With harmonic transition-state theory on RPBE//rev-vdW-DF2, we obtain for the reaction Ir(CH2CHCHCH2)(Cp)* → Ir(CH2CHCHCH2)* + (Cp)* on Ir(100) (remark: no saddle was found on the path; the reactant is unbound in this method, so this means little) a decadic logarithm of the forward rate coefficient in s⁻¹ at 200 °C of 10.4, a decadic logarithm of the forward rate coefficient in s⁻¹ at 300 °C of 10.9 and a decadic logarithm of the forward rate coefficient in s⁻¹ at 400 °C of 11.2.
With hybrid DFT (HSE06), we obtain for Rh on In's site in bixbyite In2O3 (Ia-3) (charge +1, spin 1/2, on the In site with 6 O at a mean 2.18 Å, about Ci symmetry) a spin population summed over all In atoms of 0.01 electrons, a spin population summed over all O atoms of 0.22 electrons and a spin population summed over all Rh atoms of 0.77 electrons.
Calculations on Si(Al)–Hf(Al) in α-Al2O3 (R-3c) (charge 0, C3 symmetry, atom: the defect's Si, with 3 O as neighbours) with RPBE at r2SCAN's lattice yield an Einstein wavenumber ν̃_E in the stiffest direction with the remaining atoms held fixed of 532 cm-1.
Calculations on a Cl atom (bonded to 2 La of the surface; accepting an H bond from O) of reacted HCl (split into Cl (on La) and H (on O)) on La2O3(0001) (hexagonal phase, clean surface) (surface concentration Γ = 0.83 nm⁻²) with HSE06 ΔSCF on r2SCAN+rVV10 geometries (remark: not checked against measurements; other products may be lower; a little less sure, as it converged slowly) yield a Cl 2p3/2 binding energy shift relative to Cl bonded to H in gas-phase HCl of -4.87 eV.
With hybrid DFT (HSE06), we obtain for Be(i)–B(Ga) in GaN (charge +1, spin 1/2, about Cs symmetry, nucleus: Ga with 4 N at 1.93 to 2.08 Å, 2.5 Å from the atom with the most spin, mean of 2 alike) (remark: this charge is never the stable one; the isotropic part lacks core polarization) an isotropic hf interaction constant a of ⁶⁹Ga of -66.4 MHz and a dipolar hyperfine coupling T(⁶⁹Ga) (A∥ = A_iso + 2T) of 9.97 MHz.
With rev-vdW-DF2 with spin-orbit coupling, we obtain for a GaSe-like AlSe monolayer supported on a polar α-In2Se3-like Ga2Se3 monolayer (GaSe-type AlSe on the fourfold side of the polar layer, 1×1 on 1×1, polar layer strained, dipole pointing toward it) (remark: not checked against measurements) a VBM energy at 0.28 of the Γ→M path referenced to the vacuum level above of -4.898 eV, a layer 1 contribution to the VBM (layers counted from the bottom) of 100 %, a layer 2 contribution to the VBM (layers counted from the bottom) of 0.00 %, a M-point conduction-band minimum (CBM) measured from the upper-surface vacuum level of -4.127 eV, a CBM weight on layer 1 from the bottom of 42 % and a CBM weight on layer 2 from the bottom of 58 %.
With r2SCAN with a full core hole, we obtain for an O atom (neighbours Ga at 1.89 Å (which has 5 O), Ga at 1.94 Å (6 O), In at 2.10 Å (6 O)) in amorphous mixed oxide of indium, gallium and zinc in the atomic proportions 1:4:1 (quenched structure 4, no defects, broadening of 1 eV, energy axis shifted so the ZnO peak matches experiment) (remark: not checked against measurements; a learned potential made the glass) a cross section at the 1st of 3 maxima in the O K-edge NEXAFS spectrum of 0.95 Mb, a σ_abs at O K-edge peak 2 of 3 of 0.91 Mb and a maximum cross-section of the 3rd of 3 peaks in the O K-edge absorption spectrum of 0.70 Mb.
With rev-vdW-DF2, we obtain for a bilayer of ZrSSe (S-Zr-Se from the bottom) on SnS2 in AbC AcB stacking (sites lettered from the bottom, anions in capitals, strained to a common lattice) (remark: not checked against measurements) a valence-band maximum (VBM) vs. vacuum above the slab of -5.969 eV and a conduction band minimum relative to the top vacuum level of -5.558 eV.